DFT results

Within DFT-PBEsol, the (101) surface of V2Sn [I4/mmm] (12.1 Å film) is found to have a work function of 3.5 eV.

Within hybrid DFT (HSE06), the Ag(Cu) defect in chalcopyrite copper gallium telluride [I-42d] (25% Ag) is found to have a lattice constant a of 6.136 Å, a lattice constant c of 12.09 Å, a mean distance from the doped site to its 4 nearest neighbours of 2.749 Å and a change in volume per atom of 2.901 %.

Within r2SCAN+rVV10, the Au(Ni)^{0} defect (next to 1 Au, 7 In and 3 Ni) in PdNiAuIn2 intermetallic [P3m1] (30-atom cell, from the pure elements) is found to have a defect formation energy of -0.2 eV.

Within PET-OMat-S (machine-learned potential), the Sn(Ti) defect (next to 3 C and 3 N) in Ti2Mo2CN3 [P3m1] (1 in 8) is found to have a substitution energy of 5.3 eV.

Nb substituting for V in MgV2O4 [I41/amd] (1 in 8) was studied in DFT (r2SCAN), where its density of states within about 0.4 eV of the Fermi level equals 0.321 states/eV per atom, its spin polarisation near the Fermi level equals 17.83 %, its net spin moment of the cell equals 2.224 μB and its largest spin moment on one atom equals 1.998 μB.

Within vdW-DF3-opt1, Ag2HgSiS3Te [Cm] (remark: doubtful: it includes the strain energy of another functional's geometry) is found to have an energy of formation of -0.3 eV/atom.

Within r2SCAN+SOC, the (110) surface of NbRh2Al3 intermetallic [P4/mmm] (8.3 Å film) is found to have a density of states within about 0.2 eV of the Fermi level of 0.610 states/eV per atom.

The (001) surface of NaFeF3 [Pnma] (8.1 Å film) was studied in hybrid DFT (HSE06), where its largest spin moment on one atom equals 3.607 μB.